{"formula": "NaZnP", "sg": "P63/mmc", "xc": "DFT-PBEsol", "energy of formation [eV/atom]": -0.41}
{"formula": "RuRhInSn", "sg": "F-43m", "xc": "DFT-PBEsol", "energy of formation [eV/atom]": -0.24}